crystal  system  functional  minimum bond distance r_min(Cu–Cu) [Å]  longest Cu–Cu bond length [Å]  length of the Cu-Ta bond to the adsorbed species [Å]
clean (111) surface of copper  surface Cu atom (bonded to 9 Cu, and to Ta of the adsorbate; 0.1 Å below the adsorbate-free surface's top heavy atom) beside intact adsorbed TaCl5, coverage 1.14 × 10¹⁴ cm⁻²  r²SCAN+rVV10  2.41  2.56  2.55